First-principles data

F-43m SiGe host with aluminum incorporated at 3.7% of the silicon lattice positions (8.7×10²⁰ cm⁻³), ordered alloy phase, periodic dopants in the neutral charge state, undoped r2SCAN lattice vectors, spin-orbit effects omitted / r2SCAN (remark: the same calculation in HSE06 missed its lab check) / optical effective mass of the valence-band holes: 0.331 mₑ / unscreened plasma frequency: 1.90 eV
Ta-substituted 2H-MoSe₂ (P63/mmc, 12.5% of the Mo sublattice, 2.0×10²¹ dopants/cm³), bulk layered material, ordered neutral dopants, lattice constants fixed at pristine r2SCAN+rVV10 values, SOC neglected / HSE06 on r2SCAN+rVV10 geometries (remark: this method missed its lab check; the sampled k-points may miss some valleys) / optical effective mass of the valence-band holes: 0.897 mₑ / unscreened plasma frequency: 1.76 eV
In-substituted SiGe (F-43m, Ge-site dopant fraction 6.25%, dopant concentration 1.5×10²¹ cm⁻³), ordered alloy phase, periodic dopants in the neutral charge state, undoped r2SCAN lattice vectors, spin-orbit effects omitted / TASK on r2SCAN geometries (remark: the same calculation in HSE06 missed its lab check) / optical effective mass of the valence-band holes: 0.327 mₑ / unscreened plasma frequency: 2.49 eV
2H-phase MoS₂ (P63/mmc) with 2% Nb-for-Mo substitution (dopant concentration 3.7×10²⁰ cm⁻³), bulk layered material, ordered neutral dopants, lattice constants fixed at pristine r2SCAN+rVV10 values, SOC neglected / r2SCAN on r2SCAN+rVV10 geometries (remark: the same calculation in HSE06 missed its lab check) / optical effective mass of the valence-band holes: 0.800 mₑ / unscreened plasma frequency: 0.797 eV